Calculated properties

Crystal; Space group; Case; Functional; Remark; Static dielectric constant
ZrTiPt₂Si₂; P4̄m2, tetragonal; under biaxial strain of -1.6% in the (100) plane; DFT (PBEsol); doubtful; 21.6
Rb₄AuBr₃; Cmmm, orthorhombic; -; DFT (r2SCAN); -; 5.1